Calculated properties

SiO2 on Si0.5Ge0.5(001) strained to Si, Si dangling bond (backed by two Si and one Ge, a centre of the Pb family) near the interface, 0.9 Å into the Si0.5Ge0.5 from interface 1, total charge 0, reaction: Si• + NH3 → Si-NH2 + H by HISS (remark: one path at one site in one model; the bonds that change differ from those named; the released atom ends up bonded, not free; may include a change elsewhere in the stack; the products have a lower arrangement; not checked against measurements) -> final-state energy relative to the isolated neutral dangling bond and gas-phase NH3 0.09 eV